Simulation summary

r²SCAN molecular dynamics run on β-Si3N4(0001), bare and reconstructed, one impact of a neutral 25 eV H atom, 0 K slab, normal-incidence trajectory whose line lies 1.78 Å from N 0.8 Å under the top and 0.46 Å from Si 1.9 Å under the top (remark: one trajectory, not a mean) finished: max. H depth relative to the highest host atom (positive below, negative above) = 1.46 Å, closest approach d_min of the incident particle to any N atom = 1.05 Å, closest approach d_min of the incident particle to any Si atom = 0.79 Å, highest recoil energy among the slab's silicon atoms = 1.40 eV, highest recoil energy among the slab's nitrogen atoms = 0.35 eV